Computed values

r2SCAN on HSE06 geometries run on monoclinic ZrO2 (P21/c), strontium–vacancy complex (Sr_Zr–Vac_O), charge +1, spin 1/2, on the O site with 3 Zr at a mean 2.09 Å, about C1 symmetry, nucleus: Zr with 7 O at 2.04 to 2.19 Å, 2.17 Å from the atom with the most spin (remark: this charge is never the stable one; the isotropic part lacks core polarization; in a test radical the isotropic part was over 25% off the all-electron value) finished: anisotropic component (A∥ − A_iso)/2 of the ⁹¹Zr hyperfine tensor = -0.71 MHz
HSE06 run on hafnium zirconium oxide (HfZrO4) (Pc), carbon–gallium complex (C_O–Ga_Hf), polar orthorhombic phase, Hf and Zr in alternate (001) planes, charge 0, spin 1/2, on the O site with 2 Hf and 1 Zr at a mean 2.11 Å, about C1 symmetry, nucleus: Zr with 7 O at 2.03 to 2.83 Å and 1 C at 2.31 Å, 2.31 Å from the atom with the most spin (remark: this charge is never the stable one; the isotropic part lacks core polarization) finished: anisotropic component (A∥ − A_iso)/2 of the ⁹¹Zr hyperfine tensor = -0.60 MHz